single-layer WSe₂ with an amorphous HfO₂ overlayer, O vacancy with added F (charge +1; 0.5 Å into the amorphous HfO2 from the interface; nearest its centre are F at 0.0 Å, Hf at 1.9 Å and O at 2.6 Å) in a stack by PBEsol on HSE06+D3(BJ) geometries (remark: atoms' shifts narrowly missed their lab check; one small model of the interface; includes a wider rearrangement of the stack; atoms move off their sites) -> initial-state Se 3d binding-energy shift caused by the defect (one atom 4.0 Å from the defect's centre) -0.04 eV, initial-state W 4f binding-energy shift caused by the defect (one atom 4.2 Å from the defect's centre) -0.03 eV